First-principles data

C incorporated on the N sublattice (site 5 of 6) in gallium aluminum nitride (GaAl$_{5}$N$_{6}$) (P3m1, No. 156) (16.7% C) was studied in r2SCAN meta-GGA, where its calculated largest energy gap near the Fermi level equals 2.387 eV and its calculated occupied-unoccupied gap equals 0.000 eV.
InTe (P63/mmc) was studied in r2SCAN meta-GGA (remark: doubtful: it includes the strain energy of another functional's geometry), where its formation energy from the elements equals -0.48 eV per atom. In experiments on InTe (I4/mcm), the formation enthalpy is -17.2 kcal/mol, or -0.373 eV/atom (298 K).
YSc2AlN4 (Pmmm) was studied in PET-OMAD-S (machine-learned potential), where its Debye temperature (elastic) equals 778.5 K.
Within PBE+D3(BJ), a sheet of hafnium titanium sulfide (Hf$_{2}$TiS$_{6}$) (C2/m, No. 12) (1 layer) is found to have a harmonic average of the effective mass of holes over crystal directions of 0.220 m₀.
Within DFT-LDA, a sheet of Mo4SeS5Te2 is found to have a mixing energy relative to isostructural Mo$_{2}$S$_{3}$Te and Mo$_{2}$Se$_{3}$Te sheets of 2.864 meV per atom.
The (110) surface of chalcopyrite BeSnAs2 (I-42d) (7.9 Å film) was studied in r2SCAN meta-GGA, where its mean NN distance equals 2.327 angstrom, its film thickness t from the outermost nuclear positions equals 6.537 angstrom and its minimum nearest-neighbour distance equals 2.212 angstrom.
A sheet of γ-GaSe (R3m, No. 160) (3 layers) was studied in vdW-DF (remark: doubtful), where its EA equals 4.07 eV. In the lab, GaSe (phase not stated) shows an electron affinity of 3.35 eV.
Within EAM (force field), intermetallic Co$_{3}$Pt$_{2}$Ni$_{3}$ (Pmmm, No. 47) is found to have a G$_{VRH}$ of 60.69 GPa, a Hill-averaged Young's modulus of 165.4 GPa and a VRH Poisson's ratio of 0.362.
Within DFT (PBEsol), a (100) film of bismuth arsenide (BiAs) (about 11 Å thick, with Sb for the outermost As) is found to have a mean NN distance of 2.771 angstrom, a vertical distance between the top and bottom atoms of 9.028 angstrom and a substituent–host NN distance in the slab of 2.739 angstrom.
Within DFT (PBE), a neutral vacant N site (site 6 of 8) in SiGe$_{5}$N$_{8}$ (Pm, No. 6) (28-atom cell, from the pure elements) (remark: doubtful: it includes the strain energy of another functional's geometry) is found to have an E$_{f}$ of 2.55 eV.
The (001) face of barium nickel arsenide (BaNi$_{2}$As$_{2}$) (C2/m, No. 12) (11.7 Å film) was studied in DFT (PBEsol), where its surface energy γ equals 0.76 J/m².
Within DFT-LDA, the (110) surface of B2 IrAl (Pm-3m) (10.5 Å film) is found to have an electron work function of 5.28 eV.
Within DFT (PBEsol), the (11$\bar{2}$0) face of tin germanide (SnGe$_{3}$) (R3m, No. 160) (6.3 Å film, hydrogen-capped) is found to have an EA of 3.61 eV.
Hf incorporated on the Y sublattice in AuCu3-type YSn$_{3}$ (25% Hf) was studied in MS2 (remark: doubtful), where its DOS within ~0.4 eV of E$_{F}$ equals 0.521 states/eV per atom.
Within DFT (PBEsol), the (010) face of copper indium aluminum oxide (Cu$_{2}$InAlO$_{4}$) (C2/m, No. 12) (7.6 Å film) is found to have a mean NN distance of 1.865 angstrom, a film thickness t from the outermost nuclear positions of 6.368 angstrom and a minimum nearest-neighbour distance of 1.761 angstrom.
Within r2SCAN+rVV10, a sheet of In2TeSe (Cm) (2 layers) (remark: doubtful) is found to have an EA of 4.33 eV.
The (010) face of tantalum niobium carbide (TaNb$_{2}$C$_{3}$) (Immm, No. 71) (8.9 Å film) was studied in DFT (PBEsol), where its DOS within ~0.2 eV of E$_{F}$ equals 0.383 states/eV per atom.
N incorporated on the O sublattice (site 5 of 6) in CaFe$_{2}$Si$_{4}$O$_{12}$ (C2, No. 5) (1 in 24) was studied in DFT (PBEsol) (remark: not the ground state), where its total spin moment per cell equals 15 Bohr magnetons and its largest local spin magnetic moment μ$_{spin}$ equals 3.805 Bohr magnetons.
Within HSE03, Ga substituting for Sn (site 2 of 2) in HgZn2Sn3P6 (P-4m2) (1 in 6) (remark: doubtful: a missing or small moment may come from starting with too little spin, or none) is found to have a total spin moment per cell of 0.000 Bohr magnetons and a largest local spin magnetic moment μ$_{spin}$ of 0.000 Bohr magnetons.
Se-site Cl (Cl_Se) in WVS3Se (P3m1, trigonal) (11.1% Cl) was studied in PBE+D3(BJ), where its DOS within ~0.4 eV of E$_{F}$ equals 0.291 states/eV per atom, its spin polarization around the Fermi energy equals -23.07 %, its total spin moment per cell equals 6.268 Bohr magnetons and its largest local spin magnetic moment μ$_{spin}$ equals 0.584 Bohr magnetons.
zirconium titanium vanadium silicide (ZrTiV$_{2}$Si$_{8}$) (C222, No. 21) was studied in SCAN (remark: doubtful: it includes the strain energy of another functional's geometry), where its formation energy from the elements equals -0.42 eV per atom.
Within PBE+D3(BJ), the (010) Al$_{4}$P$_{2}$AsSb surface (Cm, No. 8) (10.1 Å film) is found to have an EA of 4.52 eV.
Ni3Cl5Br (Cm) was studied in r2SCAN0, where its total magnetic moment per atom equals 0.67 μB/atom.
A neutral S-on-Se antisite (site 1 of 3) in Sn$_{2}$SSe$_{3}$ (P3m1, No. 156) (24-atom cell, from the pure elements) was studied in SevenNet-0+D3(BJ) (machine-learned potential), where its E$_{f}$ equals -0.20 eV.